PET-MAD-S 1.6 (machine-learned potential) gives a neutral interstitial Ar atom (Ar(i)) in Sr2Ir2GaSi [P4mm, no. 99] (24-atom host supercell, chemical potentials taken from the elemental phases) a defect formation energy of 2.31 eV.
DFT (PBEsol) gives Ba2AuSe [Cmcm] a calculated band gap E_g of 0.00 eV.
DFT (PBEsol) predicts that YMoN3 (110) [P21/m, no. 11] (t_film = 8.9 Å) has a surface energy of 0.92 J/m2.
DFT (PBEsol) gives InGa2B2P5 [R3m, no. 160] a c44 of 51.70 GPa, a Hill-averaged Poisson ratio of 0.260, a Vickers hardness predicted by an empirical model of 8.140 GPa, a polycrystalline P-wave velocity of 6.368 km s⁻¹, a polycrystalline transverse sound velocity of 3.627 km s⁻¹ and a θ_D from elastic constants of 462.7 K.
r2SCAN meta-GGA predicts that Ni3Pt5Si4 [I-42m] has a polycrystalline transverse sound velocity of 1.992 km s⁻¹ and a θ_D from elastic constants of 276.5 K.
SevenNet-l3i5 (machine-learned potential) gives neutral interstitial Sr (Sr(i)) in SrHf3N4 [P63/mmc, no. 194] (48-atom host supercell, chemical potentials taken from the elemental phases) a defect formation energy of 8.51 eV.
HSE06 hybrid DFT gives Mg3La4Ge (110) [P4/mmm, no. 123] (t_film = 5.6 Å) a calculated band gap E_g of 0.00 eV.
DFT (PBEsol) gives Gd replacing In (Gd(In)) in zinc-blende indium antimonide [F-43m, no. 216] (12.5% Gd doping) a cell spin magnetic moment of 7.065 Bohr magnetons and a max. atomic spin moment m_s of 7.002 Bohr magnetons.